Computed values

1. NbRuIr2 [P4/mmm, no. 123]: HSE06 hybrid DFT electronic density of states near the Fermi level (within about 0.4 eV) 0.482 states/eV per atom
2. C15 TiCr2, substitutional sodium impurity at the titanium site (Na_Ti), 1 out of 8: mBEEF electronic density of states near the Fermi level (within about 0.4 eV) 0.885 states/eV per atom
3. Ti2WRu [P4/mmm], Pd substituting for Ru, 25% Pd: optB88-vdW electronic density of states near the Fermi level (within about 0.4 eV) 0.824 states/eV per atom
4. Na3B20 [P2/m, no. 10]: r2SCAN meta-GGA electronic density of states near the Fermi level (within about 0.4 eV) 0.085 states/eV per atom
5. Hf4NbN4 [I4/m], neutral H interstitial, 36-atom cell: rVV10 electronic density of states near the Fermi level (within about 0.4 eV) 0.301 states/eV per atom
6. La2Ir2ZnPd [C2/m]: HSE06 hybrid DFT electronic density of states near the Fermi level (within about 0.4 eV) 0.327 states/eV per atom, Voigt–Reuss–Hill shear modulus 45.14 GPa, E_VRH 121.2 GPa, formation energy referenced to the Imma phases of LaIrPd and LaIrZn -88.56 meV per atom, Poisson's ratio (Voigt–Reuss–Hill average) 0.342, longitudinal sound velocity vl (polycrystalline) 3.960 km/s
7. Y2CuGeBi [P63/mmc, no. 194], neutral copper-site vacancy (V_Cu), periodic cell with 30 atoms: GGA-PBEsol electronic density of states near the Fermi level (within about 0.4 eV) 0.278 states/eV per atom
8. Cr3Si-type Nb3Rh, substitutional arsenic impurity at the rhodium site (As_Rh), 1 out of 8: GGA-PBEsol electronic density of states near the Fermi level (within about 0.4 eV) 0.883 states/eV per atom
9. TiMo3 [Fm-3m]: r2SCAN+SOC electronic density of states near the Fermi level (within about 0.4 eV) 0.792 states/eV per atom
10. Ti3Cu4Al2 [P-3m1, no. 164], substitutional gallium impurity at the aluminum site (Ga_Al), 1 out of 8: r2SCAN meta-GGA electronic density of states near the Fermi level (within about 0.4 eV) 0.425 states/eV per atom, electron spin polarization in an energy window around EF 2.23 %, net μ_spin per cell 6.89 μB, max. atomic spin moment ms 0.814 μB
11. CaFe2Al3 [Cmcm, no. 63]: HSE06 hybrid DFT electronic density of states near the Fermi level (within about 0.4 eV) 0.317 states/eV per atom, electron spin polarization in an energy window around EF -0.16 %, max. atomic spin moment ms 2.642 μB
12. YOs3B2 [P6/mmm, no. 191], neutral yttrium-site vacancy (V_Y), periodic cell with 36 atoms: HSE06 hybrid DFT electronic density of states near the Fermi level (within about 0.4 eV) 0.532 states/eV per atom
13. Mg2Rh3In [Cmmm], neutral Mg-on-Rh antisite (next to 4 In and 4 Mg), 54-atom cell: HSE06 hybrid DFT electronic density of states near the Fermi level (within about 0.4 eV) 0.285 states/eV per atom
14. Zr4V3N7 [R3m, no. 160]: DFT-LDA electronic density of states near the Fermi level (within about 0.4 eV) 0.577 states/eV per atom
15. NbMoO4 [I-4m2, no. 119]: GGA-PBEsol electronic density of states near the Fermi level (within about 0.4 eV) 0.268 states/eV per atom
16. Ba5V5O14 [P-3m1], Br substituting for O (2-fold site), 1 in 14: GGA-PBEsol electronic density of states near the Fermi level (within about 0.4 eV) 0.430 states/eV per atom, electron spin polarization in an energy window around EF 63.42 %, net μ_spin per cell 6 μB, max. atomic spin moment ms 1.509 μB
17. Ir3Rh15Al16Ga2 [C2/m, no. 12], two widely spaced dopants: r2SCAN meta-GGA electronic density of states near the Fermi level (within about 0.4 eV) 0.331 states/eV per atom, energy of the pair relative to the two isolated defects 0.004 eV
18. Ru2CoAl3 [P4/nmm, no. 129]: PBEsol+SOC electronic density of states near the Fermi level (within about 0.4 eV) 0.682 states/eV per atom
19. Sc6Te2Se [C2/m, no. 12], neutral scandium-site vacancy (V_Sc) (next to 2 Se), periodic cell with 27 atoms: rev-vdW-DF2 electronic density of states near the Fermi level (within about 0.4 eV) 0.925 states/eV per atom
20. Hf6Zr2C3N5 [Cm, no. 8], neutral zirconium-on-hafnium antisite (Zr_Hf) (site 1 of 6), periodic cell with 48 atoms: r2SCAN+D3(BJ) electronic density of states near the Fermi level (within about 0.4 eV) 0.238 states/eV per atom
21. delta-HfN: r2SCAN+SOC electronic density of states near the Fermi level (within about 0.4 eV) 0.275 states/eV per atom
22. NbMoAlC [P63mc], Ti substituting for Mo, 1 in 8: GGA-PBEsol electronic density of states near the Fermi level (within about 0.4 eV) 0.427 states/eV per atom
23. TaW5 [C2/m, no. 12], neutral tantalum-on-tungsten antisite (Ta_W) (site 1 of 3), periodic cell with 36 atoms: HISS electronic density of states near the Fermi level (within about 0.4 eV) 0.275 states/eV per atom
24. Hf3ZnO [Cmcm, no. 63]: vdW-DF-cx electronic density of states near the Fermi level (within about 0.4 eV) 0.620 states/eV per atom
25. Ti5Mo [Cmmm, no. 65]: r2SCAN meta-GGA electronic density of states near the Fermi level (within about 0.4 eV) 1.271 states/eV per atom
26. Sc10Sb3Te3 [P-62m], Cl substituting for Te, 1 in 6: OFR2 electronic density of states near the Fermi level (within about 0.4 eV) 0.832 states/eV per atom
27. TaMoCo5Al [Amm2]: r2SCAN+rVV10 electronic density of states near the Fermi level (within about 0.4 eV) 0.790 states/eV per atom
28. Hf4ZrCu [P4/mmm], Sc substituting for Zr, 1 in 4: AM05 electronic density of states near the Fermi level (within about 0.4 eV) 1.064 states/eV per atom
29. LaPd3In2 [P63/mmc, no. 194]: r2SCAN meta-GGA electronic density of states near the Fermi level (within about 0.4 eV) 0.517 states/eV per atom
30. CrCo7 [Fm-3m, no. 225], neutral cobalt-site vacancy (V_Co) (next to 12 Co), periodic cell with 32 atoms: GGA-PBEsol (remark: doubtful) electronic density of states near the Fermi level (within about 0.4 eV) 1.277 states/eV per atom, electron spin polarization in an energy window around EF -46.91 %, net μ_spin per cell 30.17 μB, max. atomic spin moment ms 1.799 μB
31. Mn3Co2IrSi6 [C2/m, no. 12]: BEEF-vdW electronic density of states near the Fermi level (within about 0.4 eV) 0.420 states/eV per atom, formation energy referenced to the P4/mmm phases of MnCoSi2 and MnIrSi2 9.760 meV per atom
32. PdAg2GaF6 [P-1], neutral He interstitial, 30-atom cell: HSE06 hybrid DFT (remark: doubtful: the average over energy may be far from the value at the Fermi level itself, and can even change the other way) electronic density of states near the Fermi level (within about 0.4 eV) 0.238 states/eV per atom